First-principles data

Task: estimate the r2SCAN + Landauer transport result for the Σ3 (112) symmetric tilt grain boundary about the [1-10] axis in CsCl-type RuAl, with an interstitial N (1.15 solutes per nm² of boundary) (remark: this method missed its lab check on pure metals' clean boundaries).
Answer: solute contribution to the specific grain boundary resistance 0.1 fΩ m², AR 0.755 fΩ m², 1 − T̄ (T̄ = mean electron transmission probability) 50.7 % and areal Landauer conductance 0.6720 ×10¹⁵ S/m²

Q: What does r2SCAN + Landauer transport give for Cu at the (11-23)[1-100] symmetric tilt grain boundary in hcp Ru (substitutional at Ru site, 3.63 solute atoms/nm²) (remark: this method missed its lab check on pure metals' clean boundaries; may not be converged)?
A: The solute contribution to the specific grain boundary resistance is -0.018 fΩ m², the AR is 0.631 fΩ m², the 1 − T̄ (T̄ = mean electron transmission probability) is 52.4 % and the areal Landauer conductance is 0.8293 ×10¹⁵ S/m².

Task: estimate the r2SCAN + Landauer transport result for interstitial F impurity at the asymmetric Σ75 grain boundary (3 -4 0)/(2 -11 10) of bcc Mo, misorientation angle 52.2° (MLIP stability rank 1/129 (rank 1 most stable), solute coverage 0.67 atoms/nm²) (remark: this method missed its lab check on pure metals' clean boundaries).
Answer: solute contribution to the specific grain boundary resistance 0.020 fΩ m², AR 0.965 fΩ m², average electron reflection coefficient, incident from the (3 -4 0) grain 53.5 %, average electron reflection coefficient, incident from the (2 -11 10) grain 52.8 % and areal Landauer conductance 0.5513 ×10¹⁵ S/m²

Q: What does r2SCAN + Landauer transport give for N at the [1-10]-tilt Σ11 (113) symmetric grain boundary in fcc Ir (interstitial, 1.17 solute atoms/nm²) (remark: this method missed its lab check on pure metals' clean boundaries; may not be converged)?
A: The solute contribution to the specific grain boundary resistance is 0.036 fΩ m², the AR is 0.321 fΩ m², the 1 − T̄ (T̄ = mean electron transmission probability) is 39.5 % and the areal Landauer conductance is 1.233 ×10¹⁵ S/m².

Task: estimate the r2SCAN + Landauer transport result for N at the Σ5 (001) twist grain boundary in fcc Rh (interstitial, 1.38 solute atoms per nm²) (remark: this method missed its lab check on pure metals' clean boundaries; may not be converged).
Answer: solute contribution to the specific grain boundary resistance 0.031 fΩ m², AR 0.429 fΩ m², 1 − T̄ (T̄ = mean electron transmission probability) 50.5 % and areal Landauer conductance 1.178 ×10¹⁵ S/m²

Task: estimate the r2SCAN + Landauer transport result for the CsCl-type NiAl Σ3 (112)[1-10] symmetric tilt boundary with Ag replacing Al (1.24 solutes per nm² of boundary) (remark: this method missed its lab check on pure metals' clean boundaries; may not be converged).
Answer: solute contribution to the specific grain boundary resistance 0.026 fΩ m², AR 0.317 fΩ m², 1 − T̄ (T̄ = mean electron transmission probability) 24.9 % and areal Landauer conductance 0.7861 ×10¹⁵ S/m²

Q: What does PBEsol + Landauer transport give for Ru at the Σ5 (310)[001] symmetric tilt grain boundary in fcc Cu (substituting for Cu, 1.24 solute atoms per nm²) (remark: the same calculation in r2SCAN missed its lab check on pure metals' clean boundaries; what a magnetic solute adds depends strongly on the functional; the functionals differ on the solute's moment; may not be converged; its magnetic state is unsure)?
A: The solute contribution to the specific grain boundary resistance is 0.161 fΩ m², the AR is 0.313 fΩ m², the 1 − T̄ (T̄ = mean electron transmission probability) is 26.4 % and the areal Landauer conductance is 0.8442 ×10¹⁵ S/m².

Task: estimate the LAK + Landauer transport result for P substituting for Si at the (011) twin boundary in MnP-type NiSi (1.51 solute atoms per nm²) (remark: the same calculation in r2SCAN missed its lab check on pure metals' clean boundaries; may not be converged).
Answer: solute contribution to the specific grain boundary resistance -0.040 fΩ m², AR 1.84 fΩ m², 1 − T̄ (T̄ = mean electron transmission probability) 50.8 % and areal Landauer conductance 0.2755 ×10¹⁵ S/m²

Task: estimate the LAK + Landauer transport result for B substituting for Si at the (113) twin boundary in C54 TiSi2 (2.79 solute atoms per nm², with a the shortest axis and c the longest) (remark: the same calculation in r2SCAN missed its lab check on pure metals' clean boundaries; may not be converged).
Answer: solute contribution to the specific grain boundary resistance 0.080 fΩ m², AR 1.74 fΩ m², 1 − T̄ (T̄ = mean electron transmission probability) 51.2 % and areal Landauer conductance 0.2948 ×10¹⁵ S/m²